Ni(Me-amd)2 adsorbed on Al/Ni-terminated NiAl(110), Me-amd: N,N'-dimethylacetamidinate by r2SCAN+rVV10//rev-vdW-DF2 (remark: the same calculation in rev-vdW-DF2 missed its lab check on binding energies) -> Gibbs adsorption energy within the harmonic approximation at 200 °C and 10 Pa -1.71 eV, Gibbs adsorption energy within the harmonic approximation at 300 °C and 10 Pa -1.35 eV, Gibbs adsorption energy within the harmonic approximation at 400 °C and 10 Pa -1.00 eV